We ran LAK on r²SCAN geometries on an In atom (neighbours O at 2.08, 2.10, 2.14, 2.22, 2.37 and 2.48 Å; nearest metal Zn at 3.13 Å; 4.07 Å from the defect) at an O vacancy (charge +1; the missing O was bonded to 2 In, 1 Ga and 1 Zn; nearest metals Ga at 1.6 Å, Zn at 2.0 Å, In at 2.1 Å, In at 2.5 Å and Zn at 3.3 Å) in InGaZnO4 (amorphous, quench rate = 3 K/ps) (remark: a learned potential made the glass; this form is never the stable one in HSE06) and found that its s-like net spin within the atom's PAW radius is -0.002 electrons, its np↑ − np↓ within the atomic PAW sphere is -0.002 electrons and its on-site d spin population (PAW sphere) is 0.000 electrons.